Simulation summary

* B4 ZnO, Re at the Zn position, charge +3, spin 1, about C3v symmetry, nucleus: O with 1 Re at 2.00 Å and 3 Zn at 2.09 Å, 2.0 Å from the atom with the most spin: HSE06 principal ¹⁷O hyperfine value (smallest in size) 7.12 MHz, principal ¹⁷O hyperfine value (middle in size) -8.95 MHz, principal ¹⁷O hyperfine value (largest in size) -8.95 MHz, core-polarization part of the isotropic ¹⁷O hyperfine coupling 6.55 MHz
* MoCl5 adsorbed on hydroxylated β-Ga2O3(010), with 5.8 terminal OH and 5.8 bridging OH per nm², coverage 0.73 per nm², intact: rev-vdW-DF2//r²SCAN+rVV10 (remark: not checked against measurements; at best metastable, as a reacted form is lower in r2SCAN+rVV10; a bond of the surface opens) adsorption energy (negative if bound) -1.91 eV